DFT results

With optB88-vdW, we obtain for an ultrathin sheet of MoWSe4 an EA of 5.27 eV.
Calculations on an ultrathin sheet of Sn5CdO6 (Pmm2, orthorhombic) (2-layer-thick film) with rVV10 (remark: doubtful) yield an EA of 3.49 eV.
Calculations on an ultrathin sheet of Au2SO4 (Fddd, orthorhombic) (4-layer-thick film) with PBE+D3(BJ) yield an EA of 4.51 eV.
With PBEsol, we obtain for Rb3BrI2(110) (P4/mmm, tetragonal) (thickness t = 6.0 Å) an EA of 1.71 eV.